Calculated properties

| formula | system | functional | remark | principal ¹³C hyperfine value (smallest in size) [MHz] | principal ¹³C hyperfine value (middle in size) [MHz] | principal ¹³C hyperfine value (largest in size) [MHz] | core-polarization part of the isotropic ¹³C hyperfine coupling [MHz] |
|---|---|---|---|---|---|---|---|
| 4H-silicon carbide | Be–P defect pair (BeSi–PC), 4H polytype, charge 0, spin 1/2, on the hexagonal site of Si and the quasi-cubic site of C, about C1 symmetry, nucleus: C with 4 Si at 1.88 to 1.90 Å, 3.27 Å from the atom with the most spin | HSE | - | 2.05 | 2.12 | 13.9 | -4.35 |
| cubic diamond (carbon) | Al–B defect pair (AlC–BC), charge +1, spin 1/2, about Cs symmetry, nucleus: C with 4 C at 1.53 to 1.55 Å, 2.37 Å from the atom with the most spin | HSE | probably depends on the cell's size | 5.74 | 6.07 | 20.2 | -5.08 |